When monoclinic MgCd2STe2 (space group #5) is calculated with DFT (PBEsol), the a-axis lattice constant is 7.319 Å, the b-axis length is 4.430 Å, the unit-cell parameter c is 9.995 Å, the crystal density is 5.497 g/cc, the average nearest-neighbor distance is 2.684 Å and the ∠(a, c) of the conventional cell is 90.23 deg.

We ran DFT (PBEsol) on galena (PbS) (space group #225) (+2% biaxial strain parallel to (111)) and found that its a-axis lattice constant is 5.937 Å, its crystal density is 7.603 g/cc, its average nearest-neighbor distance is 2.969 Å, its d_min(S–first shell) is 2.969 Å, its longest S bond length in the first coordination shell is 2.969 Å and its strain component in the direction normal to (111) is -2.318 %. In experiments on unstrained PbS (cubic, Fm-3m), a = 5.936 Å (299 K). In experiments on unstrained PbS (galena, Fm-3m), the density is 7.6 g/cm³.